1. Pt3CTe (R-3, no. 148): r2SCAN+rVV10 formation energy 0.19 eV/atom
2. Sr2LaYFe2Al2O11 (P4/mmm): r2SCAN+U formation energy -3.02 eV/atom
3. ordered Ge0.625Si0.375O2 (Cmmm, no. 65): HSEsol calculated band gap 5.16 eV
4. Mn2PtAl (Pmmn, no. 59): r2SCAN formation energy -0.65 eV/atom
5. NiIr2O5 (Cc, no. 9): r2SCAN+U net magnetic moment 0.00 μB/atom
6. Al3C2N (R-3m, no. 166): r2SCAN volume 10.9 Å³/atom
7. YNi2Au3 (P-3m1, no. 164): r2SCAN volume 16.8 Å³/atom
8. PtSi2O6 (P42/mnm, no. 136): r2SCAN calculated band gap 2.29 eV
9. Pd2AuGaO5 (P21/m, no. 11): r2SCAN+rVV10 net magnetic moment 0.00 μB/atom
10. Cu2PtRuO5 (P2/m, no. 10): r2SCAN formation energy -0.65 eV/atom
11. Sn3NbTe5 (P1): r2SCAN+rVV10 volume 31.1 Å³/atom
12. Mo5S16 (P1, no. 1): r2SCAN+rVV10 formation energy -0.67 eV/atom